Q: What does LDA give for the (10-10) surface of Pb2Sn2S3Se in R-3m (6.0 Å film)?
A: The work function is 4.60 eV.

Task: estimate the r²SCAN result for the (100) surface of Ba2Cu3O5 in Cmmm (5.9 Å film).
Answer: work function 3.52 eV

Q: What does MS-B86bl give for the GeZr₂ (101) surface in I4/mcm, No. 140 (10.4 Å film)?
A: The work function is 3.22 eV.

Q: What does SOGGA give for the (11-20) surface of Ir2PdNi in R-3m (5.4 Å film)?
A: The work function is 5.08 eV.

Task: estimate the r²SCAN result for the CoGaHfNi (110) surface in F4̄3m, No. 216 (6.3 Å film).
Answer: work function 4.26 eV

Q: What does SG4 give for a thin (110)-oriented layer of NiPt₂Y₃ (about 12 Å thick ({110} on the underlying cubic axes))?
A: The work function is 3.17 eV.

Task: estimate the r²SCAN result for the As₂B₅PSb₂ (010) surface in Imm2, No. 44 (3.5 Å film) (remark: doubtful).
Answer: work function 4.31 eV

Task: estimate the MS1 result for the Ir₃Ta (0001) surface in R3̄m, No. 166 (11.1 Å film).
Answer: work function 5.45 eV

Q: What does vdW-DF3-opt1 give for the (100) surface of Ti3Pt2NiGe3 in Imm2 (8.2 Å film)?
A: The work function is 4.38 eV.

Task: estimate the r²SCAN result for the GeIrTi (112̄0) surface in P6̄m2, No. 187 (4.2 Å film).
Answer: work function 4.53 eV

Task: estimate the r²SCAN result for the In₂La₃Zn (112̄0) surface in P3̄m1, No. 164 (8.1 Å film).
Answer: work function 3.31 eV

Task: estimate the r2SCAN+D3(BJ) result for the MgNY₃ (101̄0) surface in R3̄c, No. 167 (7.9 Å film).
Answer: work function 2.87 eV